Calculated properties

Tl2PbZrS4 [C2/c] by r²SCAN+rVV10 → electron effective mass for density of states calculations 0.35 mₑ, conduction band effective density of states Nc at 300 K 5.2e+18 per cm³, energy of the next conduction band above the lowest one 0.49 eV, effective mass of holes 0.39 mₑ, hole DOS mass mdh 0.41 mₑ, effective valence band density of states (300 K) 6.7e+18 per cm³